Computed values

crystal	case	functional	remark	energy change from the stoichiometric interface (relative to O2 at 0 K, uncorrected) [eV per O added]
ferroelectric Pca2_1 Hf0.5Zr0.5O2(001) film sandwiched between W(110) electrodes under short-circuit conditions	8-cation-layer monodomain film, cation-ordered, sharp interfaces, bcc W electrodes strained to the film lattice, 1/2 excess O per terminal cation at the top interface, P referenced to cubic fluorite and directed toward the top electrode	PBEsol on r²SCAN+rVV10 geometries	not checked against measurements; includes any change in the interface's reconstruction	-4.01